First-principles data

When a (0 1 0) slab of KTeF5 (potassium pentafluorotellurate) [Pbcm] is calculated with r²SCAN+rVV10, the VBM depth below vacuum is 7.87 eV. When double perovskite Cs2BiCuCl6 is calculated with an optimally tuned hybrid (PBE-based), the tuned SR EXX fraction is 32.4 % and the Wannier function spread (tuning orbital) is 4.28 Å².